## HfP₂ [Pnma, no. 62]
r²SCAN + SOC results
remark: The undoped crystal's own electrons and holes change the coefficient by 10 μV/K or more up to 10²¹ per cm³ at 300 K, up to 10²¹ at 600 K and up to 10²¹ at 900 K, and the second set's often at heavier doping and lower temperature too. Those values, of which some even have their sign reversed, hang on the overlap, and on giving electrons and holes the same relaxation time. r2SCAN can close a real gap. HSE06 gives these bands no gap
undoped Seebeck coefficient (a, 300 K): -20 μV/K
undoped Seebeck coefficient (a, 600 K): -38 μV/K
undoped Seebeck coefficient (a, 900 K): -51 μV/K
undoped Seebeck coefficient (b, 300 K): 29 μV/K
undoped Seebeck coefficient (b, 600 K): 40 μV/K
undoped Seebeck coefficient (b, 900 K): 37 μV/K

## Sr₄RhNbO₈ [Cmmm, no. 65]
r²SCAN results
volume: 14 Å³ per atom

## ZnGeAsP [Cc]
r²SCAN results
largest longitudinal e: 0.18 C/m²
largest longitudinal d: 1.2 pC/N
largest shear d: 2.3 pC/N
size of hydrostatic d: 0.6 pC/N
largest longitudinal g: 10.3 mV m/N
largest thickness coupling k2: 0.2 %

## BaSrAg₂Te₂F₂ [P4mm, no. 99]
r²SCAN results
remark: signs depend on the cell's orientation
piezoelectric stress coefficient (e15): -0.09 C/m²
piezoelectric stress coefficient (e31): -0.11 C/m²
piezoelectric stress coefficient (e33): 0.06 C/m²

## Zn₂Sn₂SbP₃ [C2, no. 5]
r²SCAN + SOC results
remark: The undoped crystal's own electrons and holes change the coefficient by 10 μV/K or more up to 10¹⁸ per cm³ at 900 K, and the second set's often at heavier doping and lower temperature too. Those values hang on the gap, and on giving electrons and holes the same relaxation time. r2SCAN usually makes a gap too narrow. HSE06 gives these bands a gap of 1.00 eV
undoped carriers of each sign (600 K): 1.8e+16 per cm³
undoped carriers of each sign (900 K): 4.3e+17 per cm³

## Cr₂S₂IBr [Pmm2, no. 25], at 300 K
r²SCAN+rVV10 results
cubic forces at classical thermal displacements percent of harmonic: 16
four phonon percent of heat carrying phonons scattering: 11
tunnelling percent of conductivity: 1

## PbFCl-type ZrOS
r²SCAN results
theoretical least direct gap: 1.19 eV

## Mg₇NiSi₄O₁₆ [P-1, no. 2], at 300 K
r²SCAN+U results
median free path (heat carriers): 32 nm
median speed (heat carriers): 4.5 km/s
median lifetime (heat carriers): 6.8 ps

## LiH₃As₂O₇ [C2/m, no. 12]
r²SCAN results
formation energy: -1.4 eV per atom

## Ni₃Se₄O₁₀Cl₂ [C2/m, no. 12]
r²SCAN+U and HSE06 results
highest polar longitudinal frequency: 910 cm-1

## NiSn(PO₄)₂ [P2₁/m, no. 11]
r²SCAN+U results
energy above hull: 33 meV/atom
density: 4.38 g/cm³
formation energy with spin-orbit coupling: -2.151 eV/atom

## La3NbO7 [Cmcm], holes
HSE06 + SOC results
highest power factor over relaxation time (300 K): 7.8 ×10¹⁰ W/(m K² s)
highest power factor over relaxation time (600 K): 16 ×10¹⁰ W/(m K² s)
highest power factor over relaxation time (900 K): 20 ×10¹⁰ W/(m K² s)

## MnN2F4 [C2/m]
r²SCAN+U+rVV10 and HSE06 results
strongest infrared line: 370 cm-1
strongest infrared line's intensity: 879 km/mol
total infrared intensity: 1601 km/mol
highest polar longitudinal frequency: 834 cm-1

## Sc4ZnAl3 [R-3m]
r²SCAN results
highest phonon energy: 43 meV

## Mg₃MoO₆ [R-3, no. 148]
r²SCAN results
rms displacement at 298 K (Mg, c): 0.081 Å
rms displacement at 298 K (Mg, perpendicular to c): 0.080 Å
rms displacement at 298 K (Mo, c): 0.067 Å
rms displacement at 298 K (Mo, perpendicular to c): 0.064 Å
rms displacement at 298 K (O, c): 0.082 Å
rms displacement at 298 K (O, perpendicular to c): 0.079 Å

## Mn₂As [P4/nmm, no. 129]
r²SCAN results
theoretical band gap: 0.0 eV